Relaxed structures from a DFT study of interstitial H near the interface of Al2O3 on In-terminated InP(001)

They can include metastable forms and reference structures, such as a clean host or a free molecule. Learned potentials proposed many of the starting structures, and made any amorphous part.

A periodic cell (Al58H3In56O98P48, net moment 1 μB), relaxed in r2SCAN:
263
Lattice="11.8136 0 0 0 11.8136 0 0.3338 0.4991 31.6408" pbc="T T T"
In 6.464 5.707 -0.001
In 0.515 0.142 0.069
In 11.52 6.319 0.149
O 7.892 10.857 0.104
In 8.992 3.025 0.161
In 2.76 3.321 0.21
In 6.053 0.032 0.418
In 8.927 9.238 0.904
In 2.937 9.084 1
P 4.512 4.77 1.543
P 7.369 1.783 1.697
P 10.269 4.704 1.697
P 1.58 1.711 1.817
H 10.389 2.291 1.758
P 1.351 7.414 1.85
P 7.311 7.497 1.76
P 10.646 10.792 1.855
P 4.551 10.633 2.042
In 5.872 3.286 3.143
In 8.967 0.34 3.183
In 11.797 3.153 3.166
In 3.054 6.07 3.222
In 8.823 6.125 3.281
In 0.039 9.122 3.314
In 2.987 0.328 3.395
In 5.978 8.992 3.374
P 1.524 4.609 4.673
P 7.37 4.642 4.744
P 10.361 7.596 4.726
P 7.507 10.583 4.677
P 4.538 1.787 4.756
P 10.358 1.769 4.781
P 4.416 7.584 4.784
P 1.549 10.564 4.797
In 6.005 0.229 6.173
In 11.841 0.247 6.211
In 2.99 3.194 6.218
In 8.874 3.214 6.243
In 0.072 6.122 6.164
In 5.936 6.13 6.237
In 8.92 9.103 6.207
In 3.002 9.102 6.275
P 1.523 1.71 7.691
P 7.431 1.702 7.71
P 4.459 4.66 7.709
P 10.392 4.683 7.68
P 1.509 7.602 7.695
P 7.426 7.633 7.68
P 4.51 10.594 7.687
P 10.384 10.571 7.694
In 3.008 0.239 9.164
In 8.918 0.231 9.178
In 5.949 3.188 9.172
In 11.856 3.191 9.161
In 2.994 6.141 9.173
In 8.92 6.166 9.152
In 5.959 9.103 9.172
In 11.85 9.088 9.166
P 4.472 1.722 10.649
P 1.501 4.686 10.643
P 7.442 4.685 10.624
P 4.491 7.6 10.641
P 1.507 10.58 10.631
P 10.399 1.706 10.652
P 10.392 7.613 10.661
P 7.44 10.567 10.652
In 5.984 0.267 12.109
In 2.983 3.213 12.096
In 8.931 3.22 12.094
In 5.986 6.148 12.141
In 2.965 9.062 12.064
In 8.907 9.082 12.126
In 11.858 0.225 12.158
In 11.856 6.14 12.163
P 4.464 10.542 13.473
P 1.497 1.781 13.591
P 7.461 1.772 13.569
P 10.394 4.645 13.641
P 4.48 4.658 13.582
P 1.515 7.642 13.629
P 7.493 7.585 13.646
P 10.347 10.554 13.623
In 3.032 0.248 14.904
In 5.989 9.172 14.968
In 8.915 0.303 15.071
In 5.939 3.18 15.073
In 3.001 6.121 15.05
In 11.765 9.031 15.126
In 11.838 3.19 15.183
In 8.948 6.077 15.179
P 4.633 1.471 16.447
P 4.609 7.587 16.44
P 1.413 10.742 16.367
P 7.279 10.769 16.466
P 7.423 4.574 16.643
P 1.562 4.702 16.593
P 10.402 1.646 16.668
P 10.489 7.45 16.745
In 2.97 9.12 17.448
In 8.816 9.123 17.546
In 3.036 2.93 17.652
In 6.317 6.434 17.965
In 0.326 0.417 18.187
In 8.834 2.987 18.176
O 1.482 7.953 18.353
In 6.03 0.346 18.457
In 0.472 6.162 18.464
O 7.288 8.113 18.601
O 1.494 2.024 18.778
O 7.761 1.398 19.143
O 4.422 3.308 19.15
H 9.596 4.069 19.291
O 2.647 10.153 19.303
O 8.595 10.246 19.361
O 3.336 5.978 19.663
Al 1.285 8.999 19.74
O 4.289 0.674 19.75
O 5.602 10.241 19.804
O 0.667 4.588 19.908
Al 7.112 9.297 19.92
Al 4.562 4.814 19.992
O 6.038 5.818 19.965
O 11.386 9.335 19.98
O 11.518 11.78 20.111
Al 1.085 2.909 20.235
Al 10.071 10.658 20.327
Al 3.946 10.838 20.32
O 11.695 6.938 20.623
Al 4.342 2.221 20.739
Al 7.922 1.41 20.955
O 11.368 2.462 20.997
O 6.21 2.166 21.12
Al 3.04 6.794 21.14
O 2.229 8.318 21.09
O 2.558 2.92 21.222
O 9.489 0.447 21.335
Al 0.397 5.486 21.395
O 7.116 8.231 21.383
Al 6.157 6.71 21.537
Al 10.926 8.331 21.492
O 4.711 4.006 21.581
O 9.531 9.545 21.608
O 8.487 3.054 21.693
Al 11.332 0.798 21.807
O 3.148 10.632 21.984
Al 10.214 3.25 22.127
Al 6.648 3.667 22.12
O 2.064 5.635 22.131
O 4.493 6.895 22.134
O 7.256 11.94 22.132
O 4.229 1.158 22.337
O 10.873 4.879 22.397
O 1.203 0.893 22.546
Al 3.021 4.06 22.587
O 6.87 5.432 22.551
O 9.819 7.379 22.626
Al 2.121 9.241 22.62
Al 8.428 8.564 22.678
O 0.301 9.052 22.669
Al 5.904 1.056 22.806
Al 8.904 11.51 23.009
Al 2.814 12.114 22.997
O 10.799 11.46 23.216
O 10.927 2.283 23.436
O 6.438 2.667 23.568
Al 10.189 6.013 23.646
O 1.563 3.711 23.758
O 2.841 8.089 23.784
O 4.101 4.728 23.871
O 8.495 9.977 23.86
Al 0.99 2.025 23.954
Al 3.772 6.546 23.974
O 7.564 7.698 24.019
Al 11.729 10.214 23.975
O 8.758 1.112 24.149
Al 7.163 6.012 24.249
O 1.747 10.324 24.231
O 8.873 5.186 24.445
O 2.743 1.213 24.543
O 6.085 0.423 24.579
O 11.668 6.349 24.589
Al 7.256 1.734 24.8
Al 1.13 5.09 24.865
O 5.273 6.836 24.853
Al 10.229 1.628 25.092
Al 8.13 8.949 25.29
Al 2.36 8.964 25.25
O 12.017 1.414 25.407
Al 4.987 4.523 25.383
O 6.724 4.75 25.418
O 2.565 5.942 25.383
O 10.951 9.555 25.407
O 6.32 9.558 25.58
O 9.4 7.583 25.755
Al 8.455 4.123 25.898
Al 11.32 7.756 25.869
O 10.153 3.311 25.971
Al 5.372 8.155 26.049
Al 6.038 11.233 26.05
Al 3.651 1.373 26.059
O 4.573 2.937 26.128
O 7.762 2.492 26.248
O 1 4.265 26.446
O 1.203 8.306 26.381
O 3.693 8.735 26.363
O 9.685 0.458 26.481
O 4.524 11.79 26.741
O 8.549 9.719 26.896
Al 10.228 10.514 26.88
Al 0.719 0.962 26.989
O 4.467 5.304 27.003
Al 2.585 5.071 27.138
Al 11.37 3.58 27.235
O 11.059 6.523 27.191
Al 9.294 6.636 27.237
O 6.533 7.444 27.24
O 12.033 11.16 27.231
O 2.357 1.425 27.307
O 8.613 5.039 27.441
O 6.897 12.075 27.4
Al 8.384 1.279 27.586
Al 2.567 8.07 27.747
Al 4.787 3.625 27.891
O 11.51 1.984 28.036
O 1.898 6.409 28.105
Al 5.529 6.311 28.26
Al 7.629 8.854 28.252
O 3.044 3.778 28.367
O 10.781 9.423 28.414
O 4.128 7.525 28.54
Al 5.355 12.141 28.528
O 4.861 2.053 28.621
O 6.133 4.612 28.643
Al 12.057 6.125 28.55
O 6.056 9.676 28.618
O 8.817 7.47 28.659
O 8.538 2.664 28.757
O 11.645 4.423 28.814
Al 0.386 10.356 28.766
Al 3.041 1.907 28.937
Al 7.863 4.244 28.912
O 1.976 9.508 28.853
O 9.197 12.113 29.026
O 3.659 11.931 29.338
Al 10.644 1.213 29.409
Al 5.149 8.541 29.567
Al 9.988 8.4 29.672
O 11.455 7.114 29.796
O 8.448 9.538 29.765
O 6.105 7.082 29.924
O 11.784 11.705 29.892
Al 2.998 10.487 29.971
Al 8.029 11.208 29.992
O 6.424 12.014 30.011
O 1.726 2.154 30.149
Al 0.55 3.492 30.169
O 8.12 4.822 30.618
O 10.896 2.482 30.702
O 4.151 9.358 30.714
H 4.285 3.026 30.851
O 1.26 4.743 31.194
O 10.37 8.456 31.423
O 2.097 10.825 31.434

A periodic cell (Al58H3In56O98P48, net moment 1 μB), relaxed in r2SCAN:
263
Lattice="11.8136 0 0 0 11.8136 0 0.3338 0.4991 31.6408" pbc="T T T"
In 6.462 5.741 0
In 0.532 0.128 0.076
In 11.44 6.316 0.143
O 7.907 10.86 0.101
In 2.765 3.331 0.228
In 6.048 11.818 0.429
In 8.942 9.26 0.926
In 2.942 9.055 1.02
P 4.529 4.784 1.549
P 7.382 1.758 1.674
P 1.594 1.706 1.826
P 7.332 7.514 1.773
P 10.079 4.376 1.887
P 1.341 7.393 1.869
P 10.67 10.802 1.868
P 4.558 10.617 2.055
H 9.189 3.532 2.671
In 5.913 3.3 3.133
In 8.975 0.332 3.197
In 0.093 3.153 3.248
In 3.087 6.103 3.232
In 8.861 6.191 3.313
In 0.091 9.14 3.325
In 3.016 0.335 3.402
In 5.998 9.002 3.393
P 1.587 4.638 4.713
P 7.398 4.665 4.747
P 7.527 10.59 4.696
P 4.573 1.801 4.752
P 10.391 1.759 4.779
P 4.448 7.593 4.809
P 10.406 7.633 4.751
P 1.582 10.581 4.817
In 6.025 0.245 6.184
In 11.86 0.247 6.228
In 3.037 3.196 6.24
In 8.904 3.22 6.23
In 0.099 6.133 6.183
In 8.944 9.118 6.23
In 5.962 6.13 6.255
In 3.028 9.11 6.291
P 1.547 1.718 7.698
P 7.461 1.717 7.712
P 4.489 4.667 7.733
P 10.414 4.688 7.684
P 1.534 7.614 7.712
P 7.45 7.64 7.693
P 4.535 10.606 7.699
P 10.408 10.578 7.718
In 3.028 0.247 9.173
In 8.937 0.244 9.188
In 5.98 3.193 9.185
In 11.879 3.198 9.166
In 3.016 6.147 9.187
In 8.944 6.17 9.16
In 5.981 9.111 9.181
In 11.872 9.093 9.184
P 7.466 4.693 10.636
P 1.527 10.589 10.643
P 4.493 1.729 10.656
P 10.42 1.716 10.66
P 1.519 4.693 10.652
P 4.512 7.608 10.651
P 10.411 7.617 10.672
P 7.46 10.576 10.66
In 6.001 0.271 12.117
In 3 3.217 12.102
In 8.95 3.225 12.103
In 6.004 6.153 12.148
In 2.982 9.067 12.072
In 8.923 9.086 12.132
In 11.874 0.231 12.165
In 11.873 6.143 12.172
P 4.479 10.547 13.479
P 1.512 1.787 13.597
P 7.477 1.777 13.575
P 10.409 4.649 13.65
P 4.496 4.663 13.588
P 1.53 7.646 13.636
P 10.362 10.559 13.629
P 7.508 7.59 13.653
In 3.044 0.249 14.906
In 5.999 9.173 14.972
In 8.926 0.304 15.075
In 5.952 3.182 15.077
In 3.013 6.122 15.054
In 11.775 9.031 15.13
In 11.848 3.19 15.189
In 8.961 6.08 15.184
P 4.642 1.474 16.449
P 4.618 7.588 16.444
P 1.424 10.742 16.368
P 7.287 10.771 16.468
P 7.436 4.573 16.646
P 1.572 4.702 16.595
P 10.41 1.647 16.673
P 10.499 7.451 16.75
In 2.978 9.12 17.451
In 8.821 9.121 17.545
In 3.038 2.926 17.654
In 6.323 6.429 17.964
In 0.33 0.411 18.186
In 8.839 2.985 18.182
O 1.488 7.952 18.352
In 6.03 0.344 18.456
In 0.482 6.158 18.465
O 7.293 8.108 18.598
O 1.495 2.019 18.779
O 7.759 1.399 19.146
O 4.421 3.305 19.154
H 9.596 4.064 19.302
O 2.645 10.154 19.305
O 8.59 10.247 19.358
O 3.325 5.97 19.664
Al 1.284 8.998 19.737
O 4.29 0.671 19.754
O 5.599 10.237 19.8
O 0.662 4.581 19.908
Al 7.11 9.293 19.914
Al 4.556 4.812 19.994
O 6.03 5.818 19.964
O 11.383 9.331 19.972
O 11.514 11.775 20.11
Al 1.082 2.903 20.235
Al 10.067 10.654 20.323
Al 3.945 10.836 20.321
O 11.695 6.933 20.619
Al 4.34 2.219 20.742
Al 7.917 1.409 20.957
O 11.366 2.456 21
O 6.207 2.166 21.125
Al 3.031 6.79 21.139
O 2.226 8.317 21.088
O 2.554 2.913 21.223
O 9.483 0.444 21.334
Al 0.391 5.48 21.394
O 7.11 8.228 21.377
Al 6.149 6.708 21.535
Al 10.922 8.326 21.484
O 4.704 4.004 21.584
O 9.529 9.537 21.599
O 8.483 3.05 21.697
Al 11.328 0.79 21.802
O 3.145 10.63 21.986
Al 10.209 3.245 22.128
Al 6.644 3.664 22.124
O 2.057 5.63 22.133
O 4.485 6.889 22.133
O 7.252 11.941 22.136
O 4.227 1.157 22.342
O 10.866 4.875 22.394
O 1.197 0.887 22.546
O 6.862 5.429 22.549
Al 3.014 4.055 22.585
O 9.813 7.374 22.617
Al 2.116 9.238 22.619
Al 8.424 8.56 22.668
O 0.296 9.049 22.662
Al 5.902 1.055 22.813
Al 8.898 11.512 23.009
Al 2.81 12.113 22.995
O 10.793 11.458 23.214
O 10.918 2.285 23.443
O 6.437 2.665 23.576
Al 10.178 6.009 23.639
O 1.555 3.705 23.755
O 2.833 8.083 23.782
O 8.488 9.974 23.848
O 4.091 4.719 23.875
Al 0.98 2.021 23.951
Al 3.761 6.538 23.974
O 7.558 7.694 24.009
Al 11.721 10.209 23.969
O 8.752 1.108 24.158
Al 7.143 6.013 24.247
O 1.736 10.315 24.233
O 8.862 5.183 24.442
O 2.738 1.203 24.544
O 6.082 0.421 24.587
O 11.656 6.345 24.582
Al 7.251 1.731 24.812
O 5.268 6.835 24.841
Al 1.118 5.087 24.858
Al 10.222 1.626 25.098
Al 2.344 8.952 25.25
Al 8.117 8.947 25.274
O 12.01 1.409 25.405
Al 4.978 4.504 25.383
O 6.712 4.745 25.415
O 2.549 5.942 25.377
O 10.939 9.549 25.398
O 6.307 9.554 25.565
O 9.388 7.583 25.746
Al 8.446 4.124 25.891
Al 11.306 7.747 25.864
O 10.144 3.306 25.983
Al 5.356 8.155 26.035
Al 3.653 1.356 26.057
O 4.571 2.921 26.129
Al 6.043 11.226 26.057
O 7.757 2.494 26.26
O 0.991 4.255 26.439
O 1.185 8.299 26.384
O 3.676 8.72 26.362
O 9.679 0.462 26.494
O 4.526 11.777 26.744
O 8.528 9.725 26.874
Al 10.213 10.509 26.865
Al 0.725 0.946 26.977
O 4.443 5.292 26.992
Al 2.568 5.06 27.135
Al 11.371 3.567 27.237
O 11.04 6.501 27.178
Al 9.277 6.637 27.226
O 6.503 7.445 27.233
O 12.032 11.147 27.216
O 2.359 1.405 27.303
O 8.587 5.044 27.429
O 6.9 12.073 27.41
Al 8.375 1.294 27.608
Al 2.552 8.053 27.747
Al 4.764 3.611 27.893
O 11.52 1.966 28.032
O 1.875 6.395 28.103
Al 7.596 8.865 28.229
Al 5.499 6.313 28.254
O 3.023 3.761 28.363
O 10.758 9.423 28.388
Al 12.031 6.116 28.548
O 4.104 7.511 28.548
Al 5.349 12.117 28.533
O 4.851 2.036 28.622
O 6.092 4.618 28.643
O 8.785 7.48 28.636
O 6.011 9.685 28.585
Al 0.387 10.321 28.74
O 8.472 2.684 28.802
O 11.637 4.407 28.821
Al 3.036 1.88 28.937
Al 7.82 4.277 28.891
O 1.972 9.486 28.857
O 9.205 12.14 29.041
O 3.651 11.909 29.339
Al 10.701 1.156 29.403
Al 9.953 8.41 29.648
Al 5.13 8.543 29.557
O 8.417 9.555 29.726
O 11.411 7.125 29.768
O 6.1 7.097 29.915
O 11.814 11.654 29.889
Al 2.986 10.471 29.985
Al 8.034 11.222 29.992
O 6.42 12.002 30.018
O 1.722 2.117 30.145
Al 0.559 3.467 30.169
O 8.104 4.876 30.578
O 10.918 2.427 30.695
O 4.146 9.347 30.722
H 4.274 3.041 30.848
O 1.247 4.7 31.215
O 10.323 8.476 31.396
O 2.108 10.812 31.46
In 9.244 3.435 31.62

A periodic cell (Al58H3In56O98P48, net moment 1 μB), relaxed in r2SCAN:
263
Lattice="11.8136 0 0 0 11.8136 0 0.3338 0.4991 31.6408" pbc="T T T"
In 0.528 0.136 0.028
O 7.924 10.884 0.068
In 11.457 6.431 0.186
In 2.77 3.368 0.288
In 6.082 0.054 0.391
In 2.955 9.084 1.013
In 8.916 9.283 0.954
P 10.441 4.46 1.497
P 4.444 4.908 1.566
P 7.393 1.829 1.676
P 1.547 1.713 1.822
P 7.225 7.625 1.799
P 1.308 7.47 1.889
P 10.633 10.861 1.857
P 4.543 10.692 2.026
H 9.286 4.881 2.235
In 5.835 3.387 3.059
In 8.929 0.368 3.205
In 0.053 3.162 3.246
In 2.993 6.092 3.272
In 0.047 9.228 3.318
In 2.993 0.384 3.395
In 5.965 9.133 3.441
In 8.544 6.549 3.602
P 4.546 1.872 4.738
P 10.329 1.821 4.775
P 1.48 4.671 4.76
P 7.328 4.686 4.762
P 4.385 7.657 4.794
P 10.398 7.724 4.813
P 1.555 10.635 4.825
P 7.487 10.694 4.767
In 5.974 0.343 6.22
In 11.831 0.316 6.219
In 2.993 3.24 6.235
In 11.858 6.17 6.25
In 8.872 3.278 6.259
In 5.876 6.195 6.265
In 2.992 9.157 6.305
In 8.903 9.216 6.288
P 1.515 1.766 7.709
P 7.424 1.79 7.746
P 4.44 4.71 7.743
P 10.358 4.735 7.731
P 1.498 7.669 7.736
P 7.404 7.686 7.696
P 4.495 10.664 7.71
P 10.393 10.659 7.743
In 2.99 0.292 9.19
In 8.902 0.305 9.211
In 11.849 3.238 9.184
In 5.94 3.258 9.213
In 2.978 6.196 9.203
In 8.886 6.226 9.189
In 11.84 9.149 9.206
In 5.941 9.164 9.189
P 4.461 1.772 10.668
P 10.395 1.761 10.681
P 1.49 4.733 10.665
P 7.428 4.743 10.667
P 4.485 7.652 10.659
P 10.377 7.665 10.682
P 1.499 10.634 10.665
P 7.432 10.618 10.667
In 5.972 0.311 12.124
In 2.972 3.257 12.116
In 8.923 3.269 12.119
In 2.955 9.105 12.084
In 8.893 9.131 12.146
In 11.845 0.271 12.186
In 5.969 6.203 12.171
In 11.842 6.184 12.18
P 4.46 10.58 13.484
P 1.491 1.821 13.609
P 7.456 1.809 13.581
P 4.47 4.698 13.598
P 1.507 7.678 13.64
P 10.338 10.594 13.643
P 10.389 4.685 13.66
P 7.488 7.629 13.666
In 3.025 0.281 14.912
In 5.979 9.208 14.981
In 8.905 0.342 15.088
In 5.932 3.213 15.08
In 2.988 6.154 15.063
In 11.755 9.06 15.136
In 11.83 3.223 15.198
In 8.941 6.111 15.195
P 4.638 1.493 16.444
P 4.605 7.613 16.444
P 1.411 10.763 16.37
P 7.278 10.793 16.478
P 7.421 4.595 16.648
P 1.56 4.724 16.602
P 10.401 1.675 16.679
P 10.49 7.473 16.754
In 2.965 9.14 17.451
In 8.812 9.138 17.547
In 3.034 2.945 17.645
In 6.307 6.449 17.964
In 0.32 0.425 18.189
In 8.832 3.011 18.188
O 1.485 7.962 18.353
In 6.034 0.355 18.457
In 0.474 6.171 18.477
O 7.286 8.122 18.597
O 1.5 2.025 18.767
O 7.778 1.398 19.133
O 4.427 3.303 19.142
H 9.585 4.103 19.298
O 2.647 10.155 19.311
O 8.6 10.244 19.368
O 4.29 0.666 19.735
O 3.34 5.969 19.66
Al 1.291 9 19.746
O 5.605 10.236 19.81
O 0.679 4.581 19.904
Al 7.114 9.297 19.925
Al 4.568 4.807 19.988
O 6.04 5.815 19.957
O 11.389 9.322 19.984
O 11.529 11.767 20.11
Al 1.091 2.901 20.227
Al 10.081 10.648 20.328
Al 3.954 10.832 20.322
O 11.702 6.924 20.62
Al 4.347 2.212 20.726
Al 7.936 1.391 20.944
O 11.372 2.449 20.976
O 6.219 2.145 21.1
Al 3.047 6.783 21.139
O 2.236 8.307 21.09
O 2.564 2.906 21.215
O 9.501 0.431 21.33
Al 0.409 5.472 21.394
O 7.122 8.218 21.379
Al 6.162 6.697 21.533
Al 10.932 8.319 21.491
O 4.72 3.988 21.572
O 9.535 9.537 21.613
O 8.496 3.035 21.68
Al 11.337 0.791 21.812
O 3.16 10.611 21.988
Al 10.222 3.235 22.112
Al 6.654 3.644 22.105
O 2.074 5.621 22.13
O 4.5 6.879 22.134
O 7.264 11.909 22.104
O 4.238 1.138 22.314
O 10.886 4.861 22.39
O 1.216 0.871 22.53
O 6.874 5.408 22.532
Al 3.027 4.042 22.581
O 9.827 7.361 22.617
Al 2.129 9.222 22.627
Al 8.432 8.541 22.673
O 0.308 9.03 22.668
Al 5.914 1.027 22.779
Al 8.911 11.472 22.992
Al 2.827 12.099 22.98
O 10.806 11.434 23.218
O 10.94 2.243 23.403
O 6.445 2.634 23.546
Al 10.2 5.995 23.637
O 1.566 3.688 23.75
O 2.844 8.062 23.787
Al 1.009 1.998 23.941
O 4.104 4.702 23.866
O 8.493 9.947 23.859
Al 3.772 6.518 23.974
O 7.568 7.662 24.006
Al 11.734 10.187 23.979
O 8.762 1.082 24.12
Al 7.172 5.975 24.231
O 1.749 10.293 24.24
O 8.881 5.143 24.4
O 2.758 1.196 24.522
O 6.09 12.199 24.549
O 11.675 6.317 24.59
Al 7.26 1.697 24.775
Al 1.136 5.058 24.869
O 5.274 6.794 24.855
Al 10.245 1.577 25.056
Al 2.362 8.932 25.258
Al 8.13 8.907 25.282
O 12.03 1.361 25.377
Al 4.994 4.508 25.381
O 6.735 4.711 25.393
O 2.57 5.91 25.389
O 10.955 9.511 25.402
O 6.316 9.516 25.563
O 9.41 7.535 25.736
Al 8.478 4.075 25.841
O 10.174 3.261 25.933
Al 11.33 7.718 25.873
Al 3.664 1.347 26.041
Al 5.37 8.117 26.049
Al 6.038 11.193 26.018
O 4.586 2.91 26.115
O 7.774 2.452 26.22
O 1.005 4.226 26.444
O 1.208 8.268 26.387
O 3.695 8.696 26.367
O 9.697 12.215 26.436
O 4.529 11.756 26.712
O 8.545 9.67 26.887
Al 10.226 10.466 26.872
Al 0.734 0.914 26.962
O 4.472 5.269 27.008
Al 2.586 5.033 27.149
Al 11.37 3.538 27.224
O 11.068 6.496 27.206
Al 9.302 6.601 27.225
O 6.539 7.408 27.228
O 12.041 11.115 27.214
O 2.368 1.386 27.285
O 8.648 4.99 27.372
O 6.903 12.025 27.368
Al 8.404 1.207 27.535
Al 2.574 8.021 27.752
Al 4.798 3.581 27.881
O 11.523 1.935 28.005
O 1.889 6.366 28.121
Al 7.606 8.806 28.239
Al 5.551 6.266 28.263
O 3.053 3.731 28.363
O 10.774 9.385 28.405
O 4.131 7.476 28.543
Al 5.36 12.086 28.505
O 4.867 2.004 28.608
O 6.174 4.55 28.598
Al 12.046 6.091 28.582
O 8.811 7.433 28.642
O 6.032 9.637 28.61
O 8.604 2.58 28.697
Al 0.393 10.303 28.745
Al 7.913 4.161 28.804
O 11.652 4.375 28.815
Al 3.052 1.856 28.919
O 1.979 9.457 28.857
O 9.218 12.029 28.972
O 3.667 11.875 29.312
Al 10.659 1.142 29.363
Al 5.15 8.486 29.579
Al 9.955 8.383 29.665
O 11.435 7.101 29.817
O 8.419 9.496 29.753
O 6.126 7.036 29.903
O 11.797 11.644 29.871
Al 3.002 10.443 29.969
Al 8.035 11.174 29.965
O 6.436 11.987 29.988
O 1.741 2.091 30.127
Al 0.579 3.439 30.16
O 8.303 4.756 30.428
O 10.938 2.376 30.684
O 4.148 9.312 30.725
H 4.275 3.033 30.925
O 1.241 4.675 31.223
O 10.312 8.471 31.433
O 2.111 10.812 31.434
In 9.318 3.421 31.636
In 6.955 6.099 31.569
